vacancy of B beside an adatom of H in free-standing monolayer h-BN
functional: r²SCAN+rVV10 with spin–orbit coupling
remark: the conduction band edge is a weakly bound state; such values missed their lab check
transition level below conduction band (0/-1): 3.30 eV

gaseous SiCl3CH2CHCH2, 10 Pa in 100 Pa of N2
functional: unimolecular rate theory on r²SCAN-D4//PBE0-D3(BJ)
remark: the same calculation in ωB97M-V missed its lab check on main-group rates; faster routes may be missing
log10 of an upper bound on the total one-step unimolecular decomposition rate in s⁻¹ (100 °C): -20.7
log10 of an upper bound on the total one-step unimolecular decomposition rate in s⁻¹ (200 °C): -12.3
log10 of an upper bound on the total one-step unimolecular decomposition rate in s⁻¹ (300 °C): -6.8
log10 of an upper bound on the total one-step unimolecular decomposition rate in s⁻¹ (400 °C): -3.0
temperature at which an upper bound on the total one-step unimolecular decomposition rate reaches 0.01 s⁻¹: 435 °C

amorphous 3:1:1 indium-gallium-zinc oxide, In atom (bonded to 6 O; 3.81 Å from the defect) at an O vacancy holding one H (charge -1; as H on metal; the missing O was bonded to 2 In and 2 Zn; nearest metals Ga at 1.6 Å, In at 1.6 Å, Zn at 2.1 Å, Ga at 3.2 Å and Zn at 3.4 Å)
functional: r2SCAN
remark: such values missed their lab check, which had only other elements; a learned potential made the glass; it may ionize in a larger cell; metals trap two of the electrons, and in HSE06 such forms are almost never as stable as charge +1
quadrupole coupling C_Q of ¹¹⁵In: 163 MHz
field-gradient asymmetry η: 0.77

reaction Pt(acac)2(g) + 1/3 Si3H8(g) → PtSi(s) + 2 CH3C(O)CHCCH2(g) + 1/3 H2(g) + 2 H2O(g), acac: acetylacetonate
functional: rev-vdW-DF2
remark: this method missed its lab check, putting depositions too far uphill
electronic reaction energy: 0.74 eV
reaction free energy with each gas at 1 bar (200 °C): -1.86 eV
reaction free energy with each gas at 1 bar (300 °C): -2.37 eV
reaction free energy with each gas at 1 bar (400 °C): -2.87 eV

amorphous SiO2 with 2.1 OSiMe3 and 2.1 OH per nm², surface C atom (bonded to 3 H, and to Mo of the adsorbate; 1.0 Å below the adsorbate-free surface's top heavy atom) beside reacted MoF6 (split into CH3F5Mo (with CH3 from the slab, with no bond to the surface) and F (on Si)), surface coverage 0.69 nm⁻²
functional: HSE06 ΔSCF on r²SCAN+rVV10 geometries
remark: its lab check passed, but had no case like this; one small patch, and a learned potential made the glass; the surface is metastable, as it has a lower form; other products may be lower
core-level C 1s binding energy (from the vacuum level of the adsorbate-free surface, calibrated to one measured line): 289.56 eV

reduced-density amorphous InGaZnO4 (ρ = 4.75 g cm⁻³), O atom (bonded to 1 In and 2 Zn; 3.31 Å from the defect) at an O vacancy (charge +2; the missing O was bonded to 1 In and 2 Zn; nearest metals In at 2.3 Å, Zn at 2.5 Å, Zn at 2.8 Å, Ga at 3.2 Å and Ga at 3.4 Å)
functional: HSE06 on r²SCAN geometries
remark: such values missed their lab check; a learned potential made the glass
quadrupole coupling C_Q of ¹⁷O: 4.98 MHz

the sublimation 1/2 Mo2Cl10(s) → MoCl5(g), molecular crystal, space group P-1, 1 formula unit per primitive cell
functional: rev-vdW-DF2
remark: this method missed its lab check on differences between like compounds; the crystal has an imaginary mode; the crystal's electronic state is unsure; this functional's sublimation energies depend on the pseudopotentials
static sublimation energy (no vibrations): 101.5 kJ/mol
sublimation enthalpy at 298 K: 96.8 kJ/mol

elemental silicon-I, H–O complex (H_i–O_i), charge -1, atom: Si with 4 Si at 2.32 to 2.35 Å and 1 O at 2.99 Å, 2.7 Å from the defect
functional: r²SCAN ΔSCF
remark: such values missed their lab check; one k-point can split like atoms by about 0.3 eV; the frozen core may make Si's shifts 10 to 20% too large
core-level Si 2p binding-energy shift (relative to the perfect crystal): -0.78 eV
initial-state part of the Si 2p shift (relative to the perfect crystal): -0.78 eV
final-state (screening) part of the Si 2p shift (relative to the perfect crystal): 0.00 eV

gaseous MoCl(CO)3, name: tricarbonylchloromolybdenum
functional: ωB97M-V without VV10//ωB97X-D3(BJ)
dipole moment: 1.86 D

surface reaction CHCC(O)CHC_ads → CCHCO_ads + CHC_ads over Ir(211)
functional: optB88-vdW//rev-vdW-DF2
remark: the same calculation in rev-vdW-DF2 missed its lab check
activation barrier from the adsorbed reactant: 1.15 eV

Mo substituting for Ru in amorphous Ru70Ta30, avg. over sites
functional: RPBE on r²SCAN geometries
remark: not checked against measurements; a learned potential made the glass; sites were chosen for an easy hop of the host's atom
barrier to hop into a neighbouring Ru vacancy: 0.34 eV

gas-phase dissociation HfCl(NMe2)3 → Hf(NMe2)3 + Cl
functional: r²SCAN-D4//ωB97X-D3(BJ)
remark: not checked against measurements
bond dissociation energy at 0 K: 5.64 eV

gas-phase reaction [InH2(OH)]2 → 2 InH2(OH)
functional: a collision-limit estimate on PBE0-D3(BJ)
remark: not checked against measurements
log10 of an upper bound on the high-pressure rate constant in s⁻¹ (200 °C): -2.6
log10 of an upper bound on the high-pressure rate constant in s⁻¹ (300 °C): 1.1
log10 of an upper bound on the high-pressure rate constant in s⁻¹ (400 °C): 3.7

F⁻-induced Mo–O bond scission in the MoO3 model cluster MoO2(OH)-OMoO2OH in water, 3 additional explicit water molecules, 1 M etchant, pathway in which the metal first binds the incoming group
functional: LC-ωPBE-D3(BJ)/SMD//B3LYP-D4
remark: this method missed its lab check; the vibrations don't confirm a saddle; the metal has fewer neighbors than in many solids, so may react far more easily than its film; the metal may hold too few waters; ωB97M-V's barriers on metals are below measured ones; forms with a further bridge, which can be much lower, were left out
Gibbs energy barrier at 25 °C (largest rise from the reactants or any minimum reached first): 25.1 kJ/mol
log10 of the Eyring rate per bond in s⁻¹ (25 °C, 1 mol/L of etchant): 8.4

gas-phase reaction CH2CCHCCH → CH2CCCCH + H
functional: optB88-vdW//PBE0-D3(BJ)
reaction enthalpy at 298 K: 324.4 kJ/mol

hydroxylated monoclinic ZrO2(-111), with 4.5 bridging OH per nm², surface O atom (bonded to Zr, and to Zr of the adsorbate; accepting an H bond from O; 0.3 Å above the adsorbate-free surface's top heavy atom) beside the adsorbed product of the step O-H* + ZrCp(NMe2)3 → O-Zr(C5H5)(NMe2)2* + HNMe2, coverage 0.75 per nm²
functional: r²SCAN+rVV10
remark: the product may have lower forms
bond length O-Zr: 2.03 Å
bond length O-Zr (to the adsorbate): 1.93 Å
hydrogen-bond length from H to its acceptor (accepted from O): 2.09 Å

gas-phase reaction TaF4(OiPr) → TaHF4 + Me2CO
functional: CCSD(T)//PBE0-D3(BJ)
remark: not checked against measurements
reaction enthalpy at 298 K: 226.7 kJ/mol

first-layer C_Si antisite with one dangling bond and three C nearest neighbors close to the SiO2 interface on the polar surfaces of 4H-SiC (model 4), 0.9 Å into the 4H-SiC from interface 1, the Si face, (0001), of 4H-SiC against SiO2, total charge +1, reaction: C-H → bare C + H in a nearby bond
functional: HISS
remark: one path at one site in one model; the bonds that change differ from those named; more than one step, with one saddle converged; the same calculation in HSE06 missed its lab check
reverse barrier: 0.21 eV

Ni(CH2CHCH2)Cp adsorbed on Ni/Si-terminated NiSi(111) precovered with 2.6 Si per nm², 1.16 nm² of surface per periodic cell
functional: optB88-vdW//rev-vdW-DF2
remark: the same calculation in rev-vdW-DF2 missed its lab check on clean surfaces
formation energy (against Ni(CH2CHCH2)Cp(g)): -1.80 eV
change in adsorption energy from the clean surface (positive if weaker): 0.24 eV

clean Si(001)-2×1 having a lone arsenic atom in the subsurface position just under the site, reaction SiH2Cl2(g) → SiHCl2* + H* (dissociative adsorption) at the two atoms of one dimer (bare Si and bare Si), cell cross-section 2.36 nm² parallel to the surface
functional: rev-vdW-DF2//r²SCAN+rVV10
remark: not checked against measurements
adsorption energy before reaction (negative if bound): -0.33 eV
reaction energy (from the separated reactants to the product): -1.97 eV
reaction energy (from the separated reactants to the product, at the best site found): -2.04 eV

HN(CH3)2 surface species on an Al3Ti(110) slab with aluminum termination
functional: RPBE//rev-vdW-DF2
remark: the same calculation in rev-vdW-DF2 missed its lab check on binding energies
harmonic free energy of adsorption at 10 Pa (200 °C): 0.77 eV
harmonic free energy of adsorption at 10 Pa (300 °C): 1.02 eV
harmonic free energy of adsorption at 10 Pa (400 °C): 1.27 eV

amorphous Si3N4 with surface densities of 4.3 NH2 and 4.3 NH per nm², reaction Mo(CO)6 → MoC6O6(NH2)* (in which the surface's Si-N bond parts, with what it took from the surface in brackets) at a full inhibitor layer of methanesulfonic acid (bound by MeSO3H + NH2* → CH3SO3* + NH3; 3.4 per nm²), less one molecule per cell,, cell footprint 1.16 nm²
functional: r²SCAN+rVV10
remark: one patch of a glass that a learned potential made; the slab has a lower form
Bader charge of the reacting Si atom at the transition state: 3.19 e
Bader charge of the reacting N atom at the transition state: -1.70 e
Bader charge of the reacting C atom at the transition state: 0.95 e
Bader charge of the reacting O atom at the transition state: -1.34 e

D022 NbPd3 [I4/mmm]
functional: r2SCAN
remark: not checked against measurements
share of the Fermi surface area (open sheets): 79 %
share of the Fermi surface area (closed hole pockets): 12 %
share of the Fermi surface area (closed electron pockets): 9 %

the gas-phase reaction HfI4 → HfI3 + I
functional: PBE0-D3(BJ)
Hf-I distance to the leaving ligand in the reactant: 2.662 Å
total Wiberg-Mayer bond order to the leaving ligand: 1.19
relaxed force constant of the bond that breaks: 180 N/m
Bader charge on the leaving ligand in the reactant: -0.51 e
electronic dissociation energy to unrelaxed fragments: 410 kJ/mol